Formula	Symmetry	Method	Result
Fr2KScF6	Fm-3m	r²SCAN	nearest neighbours (Sc–F) 2.03 Å; nearest neighbours (K–F) 2.61 Å; nearest neighbours (Fr–F) 3.29 Å
spinel CdAl2Se4	-	r²SCAN	nearest neighbours (Al–Se) 2.58 Å; nearest neighbours (Cd–Se) 2.61 Å
Rb2TlVSe4	I-42m	r2SCAN+rVV10	band centre from the valence band top (filled shells, V 3d) -1.66 eV; electrons per atom (filled shells, Se 4p) 4.7; band centre from the valence band top (filled shells, Se 4p) -1.44 eV
Sc6AuAl3	#11	r²SCAN	volume 21 Å³/atom
Ag3ZnAl4	Pmn21	r²SCAN	nearest neighbours (Al–Al) 2.68 Å; nearest neighbours (Ag–Al) 2.71 Å; nearest neighbours (Ag–Zn) 2.72 Å
Cs3PmAc2Te6	C2/m	r2SCAN+rVV10	electron effective mass 0.50 m_e
La2NbO5	I4/m	r2SCAN shifted to the HSE06 gap	refractive index at long wavelengths 2.34; electronic permittivity 5.48; refractive index at 589 nm 2.73; birefringence at long wavelengths 0.436; birefringence at 589 nm 1.203; onset of direct absorption at 1 per μm 2.49 eV
KAlF4	P4/mmm	r²SCAN	elastic constant (C11) 186 GPa; elastic constant (C12) 22.0 GPa; elastic constant (C13) 24.1 GPa; elastic constant (C33) 108 GPa; elastic constant (C44) 3.5 GPa; elastic constant (C66) 35.5 GPa